Ac2TiSeS4 [P2_1] was studied in hybrid DFT (HSE06), where its calculated least direct gap equals 0.88 eV.